orthorhombic MgSnS3 [Pnma] / PET-OMAD-S (machine-learned potential) (remark: without LO-TO splitting) / maximum zone-center phonon frequency (no LO-TO splitting) 363 cm-1